Calculated properties

RaMo6O12 (C2/m) by HSE06 hybrid DFT (remark: the magnetic order is undecided) → magnetization M 0.00 μB/atom
TaAlGe (Cmcm, orthorhombic) by r2SCAN meta-GGA → magnetization M 0.00 μB/atom